{"formula": "Bi2Te3 (dibismuth tritelluride)", "sg": "P21/m", "xc": "PET-OMat-S (machine-learned potential)", "lowest optical phonon frequency at Γ (imaginary shown as negative) [cm-1]": 29.53}